Simulation summary

| formula | space group | system | method | E_surf [J/m2] |
|---|---|---|---|---|
| zircon-type lutetium orthovanadate (100) | I4_1/amd | O termination above LuVO2 | r2SCAN | 0.68 |
| monoclinic iron germanide (010) | - | FeGe termination above FeGe | r2SCAN | 1.29 |
| Co1 Ni7 Si8 (01-1) | P-1 | Ni termination above Si, Ni, Si, Si and Ni | r2SCAN | 2.11 |
| Pt1 S5 Y6 (010) | C2/m | Y2S2 termination above Y2PtS | r2SCAN | 1.14 |